Computed values

ordered Hf₀.₂₅Zr₀.₇₅Al₃ [Amm2, orthorhombic] / SCAN (remark: doubtful: it includes the strain energy of another functional's geometry) / alloy formation enthalpy from the Fmmm parent compounds ZrAl₃ and HfAl₃: 0.542 meV/atom